First-principles data

ordered In0.625Ga0.375Se (space group P3m1, no. 156) (+2% [11-20] uniaxial strain) was studied in rev-vdW-DF2, where its strain-induced change in total energy equals 1.991 meV atom⁻¹ and its σ_uniaxial (tensile > 0) equals 1.139 GPa.